H atom at an interstitial site inside a suspended 2H-WSe₂ monolayer | HSE | stable charge state at midgap Fermi level: 1 e | most positive thermodynamically stable charge: 1 e | stable charge state, min.: 0.00 e
V_S–C_S vacancy–substitution complex, coplanar, in isolated monolayer 2H-MoS₂ | rev-vdW-DF2 | stable charge state at midgap Fermi level: 0.00 e
Zr on W's site beside a vacancy of S in free-standing monolayer 2H-WS2 | dielectric-dependent range-separated hybrid r2SCAN | stable charge state at midgap Fermi level: -1 e | most positive thermodynamically stable charge: 1 e | stable charge state, min.: -2 e